Simulation summary

[BEEF-vdW] hexagonal Ti3C2Si (P63/mmc), Mg_Si center, 1 in 8: density of states within about 0.4 eV of the Fermi energy = 0.341 states/eV per atom
[GGA-PBEsol] A15 Nb3Sn (Pm-3n), Sr substituting for Nb, 1 in 24: density of states within about 0.4 eV of the Fermi energy = 1.064 states/eV per atom
[r²SCAN] tetragonal ScZrSi (P4/nmm), neutral V_Zr center, 24-atom cell: density of states within about 0.4 eV of the Fermi energy = 0.800 states/eV per atom
[HSE] tetragonal TiNiAl2 (P4/mmm): density of states within about 0.4 eV of the Fermi energy = 0.360 states/eV per atom